Computed values

PBEsol run on diffusion of the Si self-interstitial along the (211) twin boundary in C11b WSi2 (remark: not checked against measurements) finished: migration barrier in the easiest direction minus the bulk's, plus the segregation energy = -3.38 eV